Calculated properties

YScAlN3 [P3m1], uniaxial strain ε = +0.8% along [1-100]
functional: rev-vdW-DF2
theoretical smallest direct gap: 1.488 eV

Ta3Cr [Immm]
functional: DFT (PBEsol)
density of states within about 0.2 eV of the Fermi level: 0.981 states/eV per atom
mean Fermi velocity: 4.317 10⁵ m/s

Hf2Zr2Se3S2Te3 [Pm]
functional: r2SCAN+D3(BJ)
density: 6.210 g/cm³
mean distance to the nearest neighbour: 2.682 Å
lattice constant a: 6.513 Å
lattice constant b: 3.802 Å
lattice constant c: 13.21 Å
β of the conventional cell: 90.75 °

PdAgN2 [P63/mmc]
functional: r2SCAN+rVV10
energy of formation: 0.96 eV per atom

GaAlAsSb [Pmm2]
functional: r2SCAN meta-GGA
remark: doubtful: the pseudopotential, basis or grid may have caused an error
lowest optical phonon at the zone centre (negative if imaginary): 72.94 cm⁻¹

ZrPd2In [Fm-3m]
functional: PBEsol+DMFT
largest lasting moment of a d shell in the paramagnet: 0.024 μB
largest instantaneous moment of a d shell: 0.757 μB
mass enhancement of the quasiparticles: 1.015

Ba2PdO4 [Cmmm]
functional: SevenNet-l3i5 (machine-learned potential)
energy of formation: -1.58 eV per atom

YAP (yttrium monoaluminate), uniaxial strain ε = -1.2% along [100]
functional: SevenNet-l3i5 (machine-learned potential)
energy relative to the unstrained cell: 1.025 meV/atom
uniaxial stress, positive in tension: -2.609 GPa

rhombohedral BaTiO3 [R3m], +2.25% uniaxial strain along [11-20], other dimensions held
functional: optB88-vdW
energy relative to the unstrained cell: 4.737 meV/atom
uniaxial stress, positive in tension: 4.921 GPa

RbKCdS2 [I-4m2]
functional: r2SCAN meta-GGA
volume: 30.8 Å³ per atom

BaSrAl4 [F-43m]
functional: DFT (PBEsol)
resistivity at 300 K: 26.6 μΩ cm

ZrNbSn [I4/mmm], +3% equibiaxial strain in (110)
functional: DFT (PBEsol)
density of states within about 0.2 eV of the Fermi level: 0.600 states/eV per atom
energy relative to the unstrained cell: 35.61 meV/atom
mean in-plane stress, positive in tension: 8.546 GPa

LaPd4Al3 [R-3m]
functional: SG4
theoretical band gap: 0.00 eV

Sr3CaO4 [Cmmm]
functional: r2SCAN+D3(BJ)-ATM
mean electronic relative permittivity: 3.534
long-wavelength refractive index (mean over directions): 1.880

In2BiSbS4 [P2/m]
functional: r2SCAN+SOC
volume: 24.4 Å³ per atom

CoNi3F4Br4 [Cm]
functional: r2SCAN+rVV10
remark: not the ground state
net moment: 0.75 μB per atom

LaSH [P-6m2]
functional: SG4
volume: 17.5 Å³ per atom

AsTeCl [C2/m]
functional: optB88-vdW
volume: 28.4 Å³ per atom

BeNaAgSiSe4 [I-4], -0.8% uniaxial strain along [110]
functional: DFT (PBEsol)
energy relative to the unstrained cell: 0.108 meV/atom
uniaxial stress, positive in tension: -0.195 GPa

CsTaF3 [Pm-3m], lattice fixed to that of CsVF3
functional: HSE06 hybrid DFT
remark: doubtful: the cells may be in different spin or electronic states, so their differences needn't come from the stated change
highest zone-centre vibration of the computed cell: 458.4 cm⁻¹

SnGeO2 [Pc]
functional: HSE06 hybrid DFT
theoretical band gap: 2.46 eV

thallium chloroplatinate (Tl2PtCl6) [Fm-3m]
functional: DFT (PBEsol)
lowest optical phonon at the zone centre (negative if imaginary): 25.90 cm⁻¹

BaBeSnO4 [Cm]
functional: r2SCAN meta-GGA
remark: without LO-TO splitting
top optical phonon: 814 cm⁻¹

alpha-Bi2SeO5 [Aem2], +1.6% equibiaxial strain in (100)
functional: PET-OMat-S+D3(BJ) (machine-learned potential)
lowest optical phonon at the zone centre (negative if imaginary): -36.55 cm⁻¹